According to r²SCAN, a (11-20) slab of VZrCN (R-3m) (6.2 Å film) has a DOS within ~0.2 eV of E$_F$ of 0.566 states/eV per atom.

According to PBEsol, a (110) slab of Ra$_2$YMoO$_6$ (Fm-3m) (8.9 Å film) has a vacuum work function of 2.91 eV.

At the PBEsol level, Sn substituting for Po in TiPo (P63/mmc) (1 in 18) (remark: doubtful: it relaxed to a cell whose proportions differ from the given one's by over 8%) shows a DOS within ~0.4 eV of E$_F$ of 0.855 states/eV per atom.

At the PBEsol level, Cs$_2$KHSe$_2$O$_8$ (C2/m) shows a CBM effective mass of 0.57 m0.

According to v2-sregTM, a neutral vacancy on the Br sublattice in ordered GaTeBr$_{0.5}$I$_{0.5}$ (Cm) (36-atom cell) has a net spin magnetic moment per cell of 0.998 μB and a largest local magnetic moment (spin contribution) of 0.240 μB.

At the LDA level, a neutral Y antisite on the Pb site in Y$_5$NiPb$_3$ (P6$_3$/mcm) (36-atom cell) shows a DOS within ~0.4 eV of E$_F$ of 0.819 states/eV per atom.

At the HSE06 level, a thin (110)-oriented layer of Mg$_2$Sc$_2$MnS$_6$ (about 10 Å thick (on the ordered crystal's own axes), with O for the outermost S) shows a largest local magnetic moment (spin contribution) of 4.480 μB.

At the PBEsol level, FrRbMnF$_6$ (F-43m) (remark: doubtful) shows a harmonic average of the effective mass of holes over crystal directions of 5.284 m0.